DFT results

| Compound | Case | Method | Remark | Mean Cl-La ICOHP (added Cl bonded to 1 La) [eV] | Mean Cl-La bond order ICOBI (added Cl bonded to 1 La) |
|---|---|---|---|---|---|
| rearranged hydroxyl-terminated (OH) hexagonal La$_2$O$_3$(0001) slab after HCl adsorption at 0.8 molecules nm⁻² | 1.20 nm² slab cell | r²SCAN+rVV10 | from a provisional projection | -2.44 | 0.39 |